Calculated properties

the reaction Mo((CH3)3CN)2(N(CH3)2)2* → Mo((CH3)3CN)2(CH3NCH2)(N(CH3)2)* + H* on Mo(110) precovered with 9.1 H per nm², 1.75 nm² cell by harmonic transition-state theory on RPBE//rev-vdW-DF2 (remark: may be too fast, as any rise to the separated fragments isn't counted) -> common logarithm of the reaction probability per surface collision from the gas phase at 300 °C, layer blocking not included -16.4
reaction NH3* → NH2* + H* on Ru(0001) precovered with 1.9 chd per nm², 1.59 nm² cell, chd: 1,3-cyclohexadiene by harmonic transition-state theory on r2SCAN+rVV10//rev-vdW-DF2 (remark: the same calculation in rev-vdW-DF2 missed its lab check on clean surfaces' barriers; any barrier to entering the layer is left out) -> common logarithm of the reaction probability per surface collision from the gas phase at 300 °C, layer blocking not included -4.3